formula & space group & case & method & remark & result \\
\hline
amorphous Si$_{3}$N$_{4}$ with 4.3 NH$_{2}$ and 4.3 NH per 100 Å² of surface & - & reaction [C2H3O2]* + HfCpCl3 → Cl* + [C2H3O2]Hf(C5H5)Cl2 (HfCpCl3 = trichloro(cyclopentadienyl)hafnium) at a full inhibitor layer of acetic acid (bound by AcOH + NH2* → C2H3O2* + NH3; 4.3 per nm²), less one molecule per cell,, 1.16 nm² cell, gas at 10 Pa & transition-state theory on optB88-vdW//r2SCAN+rVV10 & not checked against measurements; its edge-sharing tetrahedra may be unusually reactive; one patch of a glass that a learned potential made; the slab has a lower form; with estimated vibrations & decadic logarithm of the rate coefficient in s⁻¹ for reaction out of the adsorbed state at 250 °C -6.4 \\
clean Si(001)-2×1 & - & reaction AsH2C(CH3)3(g) → AsHC(CH3)3* + H* (dissociative adsorption) at neighbouring atoms of two dimers in one row (bare Ge and bare Ge), 2.36 nm² cell & r2SCAN+rVV10 & not checked against measurements & E$_{ads}$ before reaction (negative = bound) -1.34 eV \\
CH$_{3}$CH(C)CH$_{3}$* dissociation to CH$_{3}$C(C)CH$_{3}$* + H* on the (110) face of the γ phase of TiAl, Al-terminated & - & - & RPBE//rev-vdW-DF2 & not checked against measurements & surface reaction energy ΔE, each adsorbate in its own cell 0.08 eV \\
F-43m GaAs with [Sn_Ga] = 1.4×10²¹ cm⁻³ (6.25% of Ga sites) & - & periodic array of neutral dopants, at the undoped r2SCAN lattice, no spin-orbit coupling & LAK on r2SCAN geometries & not checked against measurements & folding-corrected band slope dE/dk at the Fermi surface relative to the undoped band's 0.98; Bloch character of the unfolded band at the Fermi energy 83 %; fraction of the band's weight on tin at the Fermi surface 13 %; contribution of the replaced host atom to the band at the Fermi surface before doping 3.9 % \\
alpha-quartz SiO$_{2}$ & P3$_{2}$21 & silver in an interstitial position (Ag$_{\mathrm{i}}$), charge +1 & r2SCAN & - & q$_{Bader}$(O) averaged over 2 atoms 2.2 Å from the defect center -1.58 e; Q_O (Bader, single atom at r = 2.5 Å from the defect centre) -1.61 e; q$_{Bader}$(O) averaged over 3 atoms 2.6 Å from the defect center -1.61 e; q$_{Bader}$(Si) averaged over 4 atoms 2.9 Å from the defect center 3.23 e; Q_O (Bader, single atom at r = 3.2 Å from the defect centre) -1.61 e; q$_{Bader}$(Si) averaged over 2 atoms 3.3 Å from the defect center 3.23 e \\
amorphous HfO2 with 6.7 OH per nm² & - & reaction HfCl4 → HfCl3* + Cl* at a full inhibitor layer of benzenethiol (bound by PhSH + OH* → C6H5S* + H2O; 4.2 per nm²), less one molecule per cell,, 1.19 nm² cell & rev-vdW-DF2//r2SCAN+rVV10 & not checked against measurements; one patch of a glass that a learned potential made; the top may be a constrained point on the way into the layer & saddle-point energy relative to the isolated reactants -0.17 eV; transition-state energy relative to the adsorbed state 0.81 eV; shift of the transition-state energy by the inhibitor, inhibited less uninhibited surface, each at its best site 1.59 eV \\
gas-phase dissociation AlCl2(OMe) → AlCl(OMe) + Cl & - & - & ωB97M-V//ωB97X-D3(BJ) & not checked against measurements & bond strength (BDE, 0 K) 5.11 eV \\
a-InGaZnO (In:Ga:Zn = 1:3:2) & - & Zn atom (bonded to 4 O; 2.85 Å from the defect) at an O vacancy holding one H (charge +1; as H on metal; the missing O was bonded to 2 Ga and 1 Zn; nearest metals Ga at 2.0 Å, Ga at 2.0 Å, Zn at 2.9 Å, Ga at 3.2 Å and Ga at 3.3 Å) & LAK on r2SCAN geometries & such values missed their lab check; a learned potential made the glass & ⁶⁷Zn NMR quadrupolar coupling parameter C_Q 37.2 MHz \\
SiH$_{3}$SiH surface species on C54-TiSi$_{2}$(131) with Si and Ti in the outermost layer (axis lengths a < b < c) & - & - & rev-vdW-DF2 & this method missed its lab check; an adsorbate has partly split & reaction energy of formation from gaseous SiH$_{4}$ and gaseous H$_{2}$ -1.84 eV \\
wurtzite AlN with Sr replacing Al at the 180° domain wall on (11-20) & - & the armchair inversion boundary, charge -1, one defect per 107 Å² of wall & r2SCAN+rVV10 & not checked against measurements; a deeper place may be missing; uncorrected for its images' field, which can attract the wall & binding energy of the defect to the domain wall, positive for attraction 0.063 eV \\
rock-salt GaN doped with 41.7 at.% Sc (cation basis) & - & stress-free, one quasi-random Ga28Sc20N48 cell & PBEsol & - & lattice parameter a 4.337 Å \\
zinc-blende GaP & F-43m & Ta on Ga's site, neutral, 2 unpaired electrons & HSE06 & from a small supercell, whose images affect the defect strongly & Ta–P distance to the 4 nearest P neighbors 2.42 Å; force constant k of the Ta–P stretch (4 nearest P atoms) 10.3 eV/Å² \\
gas-phase reaction Bi(iPr)Cl2 → BiCl2 + iPr & - & - & PBE0-D3(BJ) & - & Bi-C bond length to the leaving ligand in the reactant 2.265 Å; total Wiberg-Mayer bond order to the dissociating ligand 0.89; reciprocal of the compliance constant of the bond that breaks 161 N/m; total Bader charge of the departing ligand in the reactant complex -0.20 e; vertical bond dissociation energy, electronic energy only 232 kJ/mol \\
insertion reaction GeCl$_{4}$ + SiCl$_{2}$ → GeCl$_{3}$SiCl$_{3}$ in the gas phase & - & - & ωB97M-V//ωB97X-D3(BJ) & - & Eckart transmission coefficient for the highest-energy transition state at 100 °C 1; Eckart transmission coefficient for the highest-energy transition state at 200 °C 1; Eckart transmission coefficient for the highest-energy transition state at 300 °C 1; Eckart transmission coefficient for the highest-energy transition state at 400 °C 1 \\
Be-doped ZnO (P63mc, 2.78% of Zn sites substituted, 1.2×10²¹ cm⁻³) & - & periodic array of neutral dopants, at the undoped r2SCAN lattice, no spin-orbit coupling & HSE06 on r2SCAN geometries & not checked against measurements & rms electron–impurity matrix element times supercell volume at momentum transfer 0.60 Å⁻¹, 1.05 eV from the band edge 41 eV Å³ \\
two-atom system of uncharged O and Pb in free space & - & lowest electronic state found, positive if the Pb end is positive & scalar-relativistic r2SCAN & - & dipole moment with the atoms 1.1 Å apart -1.94 D; dipole moment with the atoms 1.2 Å apart -2.06 D; dipole moment with the atoms 1.3 Å apart -0.59 D; dipole moment with the atoms 1.4 Å apart 0.61 D; dipole moment with the atoms 1.5 Å apart 1.61 D; dipole moment with the atoms 1.6 Å apart 2.46 D \\
the aqueous conversion of [Sb(OH)(H2O)4]²⁺ (distorted square pyramidal, singlet) to [Sb(OH)(H2O)5]²⁺ (pentagonal pyramidal, singlet) & - & balanced by liquid water & ωB97M-V/SMD//B3LYP-D4 with no outer waters & not checked against measurements & ΔG° at 25 °C -1.9 kJ/mol \\
aluminum adatom on the aluminum-terminated (001) face of D0_22-type Al$_{3}$Nb & - & ideal cut, lowest-energy termination & PBEsol + transition-state theory with r2SCAN vibrations & the same calculation in r2SCAN missed its lab check on pure metals' adatoms; this ideal face wouldn't be stable in equilibrium & log10 D$_{defect}$ (cm²/s) at 300 °C -9.5 \\
gas-phase dissociative electron attachment e⁻ + AlH(OiPr) → AlH + OiPr⁻ & - & - & ωB97M-V//ωB97X-D3(BJ) & not checked against measurements & 0 K thermochemical threshold energy 1.59 eV \\
surface reaction N$_{2}$H$_{4}$(ads) → 2 NH$_{2}$(ads) on Ru(0001) with 1.9 preadsorbed Cp ligands per nm² & - & 1.59 nm² cell & r2SCAN+rVV10//rev-vdW-DF2 & the same calculation in rev-vdW-DF2 missed its lab check on clean surfaces' barriers; the clean surface's cell may differ in width & TS energy shift, covered minus clean surface, gas-referenced 0.47 eV \\
two-atom system of uncharged Ne and Sb in free space & - & lowest electronic state found, spin-unrestricted & scalar-relativistic r2SCAN & - & ⟨S²⟩ at 3 Å 3.75; ⟨S²⟩ at 3.25 Å 3.75 \\
near-interface N dangling bond back-bonded to two Si for Si$_{3}$N$_{4}$ on Si(001) & - & 3.3 Å into the amorphous Si3N4 from interface 1, total charge 0, reaction: N• + H2 → N-H + H & RPBE & one path at one site in one model; an end point may not be fully relaxed; more than one step, with one saddle converged; not checked against measurements & reverse energy barrier 0.19 eV \\
amorphous Al2O3 with 7.2 OH per nm² & - & reaction O-H* + Hf(NMe2)4 → O-Hf(NMe2)3* + HNMe2 (Hf(NMe2)4 = tetrakis(dimethylamido)hafnium) at a full inhibitor layer of ethanol (bound by EtOH + OH* → C2H5O* + H2O; 5.4 per nm²), 1.11 nm² cell, gas at 10 Pa & transition-state theory on rev-vdW-DF2//r2SCAN+rVV10 & not checked against measurements; a surface atom is drawn up, over an unknown barrier; from a constrained structure, not a true saddle; one patch of a glass that a learned potential made; the slab has a lower form; the top may be a constrained point on the way into the layer; with estimated vibrations & decadic logarithm of the rate coefficient in s⁻¹ for reaction out of the adsorbed state at 250 °C -4.4 \\
Si(OH)$_{3}$-OSiH$_{3}$ + HF$_{2}$⁻ + NH$_{4}$⁺ reaction (aqueous, Si-O cleavage, SiO$_{2}$ cluster model) & - & 3 further explicit waters, etchant at 1 mol/L, its parts already together, associative path & PBE0-D3(BJ)/SMD//B3LYP-D4 & this method missed its lab check & ΔG‡ at 25 °C (maximum rise in G from the reactants or any prior minimum) 51.9 kJ/mol; log10 of the pseudo-first-order Eyring rate constant per bond in s⁻¹ at 25 °C and 1 mol/L preassociated etchant 3.7 \\